DFT results

Crystal & Symmetry & System & Method & net magnetic moment of the simulation cell (spin only) [μB] & Maximum site-projected spin moment [μB] \\
\hline
BaZrAs$_{2}$O$_{8}$ & P-3, no. 147 & substitutional tin impurity at the arsenic site, 1 in 6 & PBEsol & 1 & 0.582 \\